Computed values

compound & symmetry & method & result \\
\hline
CrMnB3 (170) & Cmcm & r2SCAN & work function 4.69 eV \\
K2BaCdP2 & Pmc21 & r2SCAN+rVV10 & energy of formation -0.72 eV per atom \\